Cs2TeCl4I2 (space group I4/mmm, tetragonal), (101) face, 6.3 Å film | PBEsol | ionisation energy 5.84 eV
FeRh2Al8, (001) film, about 11 Å thick (on the ordered crystal's own axes), with Ga for the outermost Al | HSE06 | average DOS within approximately ±0.2 eV of the Fermi level 0.224 states/eV per atom | largest atomic spin magnetic moment 2.296 μB
Mg3Y2Lu2Co2 (space group P2/m, monoclinic) | PBEsol | ΔH_f -0.15 eV atom⁻¹
CdZn3S4 (space group Cm, monoclinic), (010) face, 9.6 Å film | GAM | conduction band minimum below the vacuum level 3.58 eV
Pt5Pd3 (space group R-3m, rhombohedral), neutral V_Pt defect (site 1 of 3), 32-atom cell | vdW-DF3-opt1 | average DOS within approximately ±0.4 eV of the Fermi level 1.605 states/eV per atom
Hf5S2Se6Te2 (space group P3m1), As substituting for Te (site 1 of 2), 1 in 6 | HSE06+D3(BJ) (remark: doubtful: it includes the strain energy of another functional's geometry) | substitutional energy 1.25 eV
ScCr2Pd9 (space group P4/mmm, tetragonal), neutral Pd_Sc defect, 48-atom cell | mTASK (remark: not the ground state; doubtful) | total spin magnetic moment of the cell 28.64 μB
YZr5N6 (space group C2/m, monoclinic), neutral H_i defect, 36-atom cell, from the pure elements | SG4 (remark: doubtful: it includes the strain energy of another functional's geometry) | formation energy E_f 1.18 eV